Computed values

Q: What does DFT (r2SCAN) give for PtSSe (#156)?
A: The electronic density of states near the Fermi level (within about 0.4 eV) is 0.100 states/eV per atom.

Task: estimate the hybrid DFT (HSE06) result for As substituting for Ge (next to 2 Ge and 2 Si) in Sn2Ge3Si7 (Cm) (1 in 9) (remark: doubtful: it includes the strain energy of another functional's geometry).
Answer: substitution energy 0.64 eV

Q: What does DFT (PBEsol) give for a silicon dopant on an aluminum site (Si_Al) in AlInN4Y2 (#6) (on 1 of 4 sublattice sites) (remark: doubtful)?
A: The substitution energy is 0.69 eV.

Task: estimate the hybrid DFT (HSE06) result for a (0 1 0)-oriented As4CuPdSr2 surface (#38) (11.0-Å-thick slab) (remark: doubtful).
Answer: electronic density of states near the Fermi level (within about 0.2 eV) 0.415 states/eV per atom

Task: estimate the DFT (r2SCAN) result for a hafnium dopant on a zirconium site (Hf_Zr) in Si2Ta2Zr (#127) (on 1 of 6 sublattice sites).
Answer: unit-cell parameter a 6.869 angstrom, unit-cell parameter c 3.485 angstrom, average nearest-neighbor distance at the 4-coordinate dopant site 2.710 angstrom and volumetric strain based on volume per atom -0.266 %

Task: estimate the PET-OMat-S (machine-learned potential) result for Co8Fe (#139).
Answer: modulus of rigidity (Hill average) 86.87 GPa, Young's modulus E in the Hill approximation 223.5 GPa, stiffness matrix element C11 316.8 GPa, stiffness matrix element C12 65.66 GPa, stiffness matrix element C13 141.9 GPa and stiffness matrix element C33 236.2 GPa

Task: estimate the DFT (PBEsol) result for Pd4Cu3Ga2 (P-3m1).
Answer: electronic density of states near the Fermi level (within about 0.2 eV) 0.231 states/eV per atom, modulus of rigidity (Hill average) 53.16 GPa, Young's modulus E in the Hill approximation 145.1 GPa, stiffness matrix element C11 289.7 GPa, stiffness matrix element C12 146.6 GPa and stiffness matrix element C13 111.6 GPa

Q: What does r2SCAN+rVV10 give for C14 Laves phase Co2Ta?
A: The electronic density of states near the Fermi level (within about 0.4 eV) is 1.236 states/eV per atom, the spin polarization near EF is -15.69 % and the maximum local spin moment is 1.690 μB.

Q: What does MACE-MPA-0 (machine-learned potential) give for CoCu5Al (R3m)?
A: The bulk modulus is 133 GPa.

Task: estimate the DFT (PBEsol) result for a (110) film of MnFe2PdNi2 (about 7 Å thick, with Re for the outermost Mn).
Answer: avg. NN distance rNN 2.399 angstrom, out-of-plane distance between the outermost atoms 5.795 angstrom and distance from a substituent to the closest unsubstituted atom of the slab 2.360 angstrom

Task: estimate the DD-RSH-CAM result for Pb substituting for Sn (site 4 of 4) in Sn4PtS9Se (Cm) (12.5% Pb).
Answer: calculated largest gap near EF 1.696 eV and calculated highest occupied to lowest unoccupied eigenvalue gap 1.696 eV

Q: What does DFT (r2SCAN) give for CNVZr (#166)?
A: The unit-cell parameter a is 3.113 angstrom, the unit-cell parameter c is 30.40 angstrom, the theoretical density is 6.566 g/cm^3, the avg. NN distance rNN is 2.172 angstrom and the smallest interatomic separation is 2.104 angstrom.

Q: What does DFT (r2SCAN) give for the (100) surface of LaCu2 (I41/amd) (11.9 Å film)?
A: The E_vac − EF is 3.15 eV.

Q: What does DFT (LDA) give for W2VReS8 (Imm2) (remark: doubtful: it includes the strain energy of another functional's geometry)?
A: The formation enthalpy is -1.01 eV per atom.

Q: What does DFT (r2SCAN) give for a neutral interstitial hydrogen atom (H_i) in GaI6Tl2Y (#146) (supercell size: 30 atoms)?
A: The total magnetization of the cell is 1 μB and the maximum local spin moment is 0.306 μB.

Task: estimate the DFT (PBEsol) result for the (100) surface of CsAuH3 (I4/mmm) (12.5 Å film).
Answer: valence band maximum below the vacuum level 4.87 eV

Task: estimate the DFT (r2SCAN) result for a (10-10)-oriented Al3Hf3NiPt2 surface (#189) (12.2-Å-thick slab).
Answer: E_vac − EF 4.09 eV

Q: What does hybrid DFT (HSE06) give for a (0 0 1)-oriented strontium zirconate surface (#15) (11.1-Å-thick slab)?
A: The surface energy γ is 0.98 J/m^2.

Task: estimate the MS-PBEl result for a neutral silicon vacancy defect (Vac_Si) in MoSi2Zr2 (#127) (supercell size: 30 atoms).
Answer: electronic density of states near the Fermi level (within about 0.4 eV) 0.463 states/eV per atom

Task: estimate the r2SCAN+D3(BJ) result for RhSb3Se3S5 (Cm).
Answer: theoretical density 5.195 g/cm^3, avg. NN distance rNN 2.512 angstrom, unit-cell parameter a 12.55 angstrom, cell length b 7.336 angstrom, unit-cell parameter c 7.323 angstrom and conventional unit-cell parameter β 124.8 deg

Task: estimate the DFT (r2SCAN) result for the (101) surface of Au5Cu4Ge (P4/mmm) (12.2 Å film).
Answer: E_vac − EF 4.65 eV

Task: estimate the optB86b-vdW result for a sheet of sodium hexachloropalladate(IV).
Answer: valence band maximum below the vacuum level 7.92 eV

Task: estimate the WC result for a (010) film of Au4HfSc (~9 Å thick ({100} of the parent tetragonal lattice), outermost Au replaced by Ag).
Answer: E_vac − EF 3.48 eV

Task: estimate the MS1 result for Ta4Pt (I4/m).
Answer: electronic density of states near the Fermi level (within about 0.4 eV) 0.742 states/eV per atom

Q: What does hybrid DFT (HSE06) give for Al2Li2S3Se (#5)?
A: The calculated Eg is 4.38 eV.

Task: estimate the DFT (PBEsol) result for a zirconium dopant on a gadolinium site (Zr_Gd) (site 1 of 2) in cubic gadolinium oxide (on 1 of 16 sublattice sites).
Answer: unit-cell parameter a 10.69 angstrom, average nearest-neighbor distance at the 6-coordinate dopant site 2.130 angstrom and volumetric strain based on volume per atom -0.961 %

Task: estimate the DFT (PBEsol) result for a (0 1 0)-oriented Cu2FePt3 surface (#65) (17.5-Å-thick slab).
Answer: avg. NN distance rNN 2.602 angstrom, slab thickness d between the centres of the outermost atoms 15.52 angstrom and smallest interatomic separation 2.577 angstrom

Q: What does hybrid DFT (HSE06) give for the (010) surface of TiTaMo3 (Fmm2) (6.8 Å film)?
A: The E_vac − EF is 4.83 eV.

Q: What does HSE03+SOC give for a (10-11)-oriented yttrium scandate surface (#148) (4.5-Å-thick slab)?
A: The calculated Eg is 3.49 eV.
Measurements on YScO3 (amorphous) find a band gap of 6.0 eV (film).

Q: What does HSEsol give for a copper dopant on a zinc site (Cu_Zn) in Ir3V2Zn (#123) (on 1 of 4 sublattice sites)?
A: The electronic density of states near the Fermi level (within about 0.4 eV) is 0.617 states/eV per atom.

Q: What does DFT (PBEsol) give for a (11-20)-oriented In2N3Sc surface (#156) (3.5-Å-thick slab)?
A: The surface energy γ is 1.32 J/m^2.

Task: estimate the BLYP result for a bismuth dopant on a tellurium site (Bi_Te) in AgHg2InTe4 (#121) (on 1 of 16 sublattice sites) (remark: doubtful: it includes the strain energy of another functional's geometry).
Answer: substitution energy 1.00 eV